[HSE06 ΔSCF on r²SCAN+rVV10 geometries] surface-hydroxylated m-HfO2(-111) (2.3 OH_t and 2.3 OH_br per nm²), Ru atom (bonded to 7 C) of intact adsorbed tricarbonyl(1,3-cyclohexadiene)ruthenium, θ = 0.76 nm⁻² (remark: its lab check passed, but had no case like this; its calibration, in a metal, may not carry over; less sure for a transition metal in a compound): Ru 3d5/2 core-level binding energy (CLBE, from the surface's pre-adsorption vacuum level, aligned to one measured peak) = 287.09 eV
[r²SCAN+rVV10] amorphous Si3N4 film surface with NH2 and NH site densities of 4.3 and 4.3 nm⁻², respectively, MoO2Cl2 adsorbed on a full inhibitor layer of benzotriazole (bound by benzotriazole + NH2* → C6H4N3* + NH3; 3.4 per nm²), less one molecule per cell,, surface cell area 1.16 nm² (remark: one patch of a glass that a learned potential made; the slab has a lower form): shortest Cl–H distance between the molecule and the surface (Cl in the molecule, H in the surface) = 2.42 angstrom, shortest molybdenum–nitrogen distance, from the molecule to an inhibitor = 2.25 angstrom, height of the precursor's Mo relative to the undisturbed layer's topmost non-H atom = -3.3 angstrom, total Bader charge of the adsorbed molecule = -0.20 e
[r²SCAN-D4//ωB97X-D3(BJ)] gaseous WOI2⁻, doublet, anion of: diiodooxotungsten: electronic energy of the quartet relative to the doublet = 0.19 eV
[ωB97M-V/SMD//B3LYP-D4 with no outer waters and a literature proton hydration energy] aqueous half-reaction [Cu(C5H7NO4)(H2O)3] + e⁻ ⇌ [Cu(C5H7NO4)(H2O)]⁻ + 2 H2O, ligand, in any protonation state: L-glutamate (remark: this method missed its lab check; the method's mean absolute error on like measurements is 0.49 V): standard reduction potential on the SHE scale = 0.17 V